amorphous In-Ga-Zn oxide (In:Ga:Zn = 4:1:1), O atom (bonded to 4 In at 2.12 to 2.40 Å), defect-free, quenched sample 5 | HSE06 on r2SCAN geometries (remark: such values missed their lab check; a learned potential made the glass) | quadrupole coupling C_Q of ¹⁷O -3.58 MHz
amorphous In-Ga mixed oxide with a molar In-to-Ga ratio of 1:1, O atom (bonded to 3 In; 3.09 Å from the defect) at interstitial H (charge -1; as a hydroxyl; nearest metals Ga at 2.4 Å, Ga at 2.6 Å, Ga at 2.6 Å, In at 2.7 Å and In at 3.4 Å) | r²SCAN (remark: such values missed their lab check; a learned potential made the glass; metals trap two of the electrons, and in HSE06 such forms are almost never as stable as charge +1) | quadrupole coupling C_Q of ¹⁷O 4.16 MHz | field-gradient asymmetry η 0.64
amorphous mixed oxide of indium, gallium and zinc in the atomic proportions 1:2:1, O atom (bonded to 2 In and 2 Ga at 1.94 to 2.35 Å), defect-free quenched configuration #6 | HSE06 on r2SCAN geometries (remark: such values missed their lab check; a learned potential made the glass) | quadrupole coupling C_Q of ¹⁷O 2.57 MHz
amorphous Ga-Zn mixed oxide with a molar Ga-to-Zn ratio of 5:1, O atom (bonded to 2 Ga and 1 Zn; 3.23 Å from the defect) at an O vacancy holding two H (charge +2; as one H on metal and a hydroxyl; the missing O was bonded to 3 Ga; nearest metals Ga at 1.8 Å, Ga at 2.0 Å, Ga at 2.2 Å, Ga at 3.1 Å and Zn at 3.6 Å) | HSE06 on r2SCAN geometries (remark: such values missed their lab check; a learned potential made the glass) | quadrupole coupling C_Q of ¹⁷O 4.57 MHz
amorphous Ga-Zn mixed oxide with a molar Ga-to-Zn ratio of 2:1, O atom (bonded to 2 Ga and 2 Zn at 1.88 to 2.26 Å), defect-free quenched configuration #6 | HSE06 on r2SCAN geometries (remark: such values missed their lab check; a learned potential made the glass) | quadrupole coupling C_Q of ¹⁷O 2.53 MHz
amorphous In-Zn mixed oxide with a molar In-to-Zn ratio of 1:3, O atom (bonded to 1 In and 3 Zn; 3.44 Å from the defect) at an O vacancy (charge +2; the missing O was bonded to 4 Zn; nearest metals Zn at 2.2 Å, Zn at 2.4 Å, Zn at 2.5 Å, Zn at 2.8 Å and Zn at 3.5 Å) | HSE06 on r2SCAN geometries (remark: such values missed their lab check; a learned potential made the glass; the sign means little, as η is near 1) | quadrupole coupling C_Q of ¹⁷O 2.29 MHz
amorphous mixed oxide of indium, gallium and zinc in the atomic proportions 3:1:1, O atom (bonded to 3 In and 1 Zn; 2.89 Å from the defect) at an O vacancy holding two H (charge +2; as one H on metal and a hydroxyl; the missing O was bonded to 2 In and 1 Ga; nearest metals Ga at 1.7 Å, In at 2.3 Å, In at 2.9 Å, In at 3.3 Å and Zn at 3.4 Å) | HSE06 on r2SCAN geometries (remark: such values missed their lab check; a learned potential made the glass; includes a lasting rearrangement of the glass) | quadrupole coupling C_Q of ¹⁷O 3.46 MHz
amorphous In-Zn mixed oxide with a molar In-to-Zn ratio of 5:1, O atom (neighbours Zn at 2.00 Å (which has 4 O), In at 2.10 Å (6 O), In at 2.12 Å (5 O); 3.22 Å from the defect) at an O vacancy holding one H (charge +1; as H on metal; the missing O was bonded to 3 In and 1 Zn; nearest metals In at 2.1 Å, In at 2.2 Å, In at 2.6 Å, Zn at 3.3 Å and In at 3.4 Å) | r²SCAN (remark: such values missed their lab check; a learned potential made the glass) | quadrupole coupling C_Q of ¹⁷O 4.72 MHz | field-gradient asymmetry η 0.54
amorphous mixed oxide of indium, gallium and zinc in the atomic proportions 5:1:6, O atom (bonded to 2 In, 1 Ga and 1 Zn at 1.95 to 2.27 Å), defect-free quenched configuration #6 | r²SCAN (remark: such values missed their lab check; a learned potential made the glass; the sign means little, as η is near 1) | quadrupole coupling C_Q of ¹⁷O 2.21 MHz | field-gradient asymmetry η 0.91
amorphous mixed oxide of indium, gallium and zinc in the atomic proportions 1:3:2, O atom (bonded to 3 Ga; 3.52 Å from the defect) at interstitial H (charge +1; as a hydroxyl; nearest metals Ga at 2.3 Å, Ga at 2.4 Å, Zn at 2.5 Å, Zn at 2.9 Å and Ga at 3.1 Å) | HSE06 on r2SCAN geometries (remark: such values missed their lab check; a learned potential made the glass; includes a lasting rearrangement of the glass; the sign means little, as η is near 1) | quadrupole coupling C_Q of ¹⁷O 4.38 MHz
amorphous mixed oxide of indium, gallium and zinc in the atomic proportions 2:3:1, O atom (bonded to 2 In and 1 Ga; 3.19 Å from the defect) at interstitial H (charge +1; as a hydroxyl; nearest metals Ga at 2.4 Å, Ga at 2.7 Å, Ga at 2.7 Å, Ga at 3.4 Å and In at 3.5 Å) | r²SCAN (remark: such values missed their lab check; a learned potential made the glass) | quadrupole coupling C_Q of ¹⁷O 5.24 MHz | field-gradient asymmetry η 0.35
amorphous mixed oxide of indium, gallium and zinc in the atomic proportions 10:1:1, O atom (neighbours In at 2.15 Å (which has 5 O), In at 2.16 Å (5 O), In at 2.16 Å (4 O), In at 2.52 Å (5 O); 2.48 Å from the defect) at an O vacancy holding one H (charge -1; as H on metal; the missing O was bonded to 3 In and 1 Ga; nearest metals In at 1.8 Å, Ga at 1.9 Å, In at 2.4 Å, In at 2.8 Å and In at 3.4 Å) | HSE06 on r2SCAN geometries (remark: such values missed their lab check; a learned potential made the glass; it may ionize in a larger cell; metals trap two of the electrons, and in HSE06 such forms are almost never as stable as charge +1) | quadrupole coupling C_Q of ¹⁷O 3.45 MHz | field-gradient asymmetry η 0.50